Simulation summary

LAK on r2SCAN geometries gives cubic SiC (3C, F-43m) doped with 7.6×10²⁰ cm⁻³ Ti (1.56% of the Si sites) (periodic array of neutral dopants, at the undoped r2SCAN lattice, no spin-orbit coupling) (remark: not checked against measurements) a mean E − E_VBM of the Ti d level in the CB of 3.37 eV, an E_bottom(Ti d level in CB) − EV of 2.84 eV, a top of the Ti d states in the conduction band, measured from the valence band maximum of 4.51 eV, a fractional occupation of the Ti d level in the conduction band of 0.0 % and a weight on the Ti site of the Ti d level in the CB of 55 %.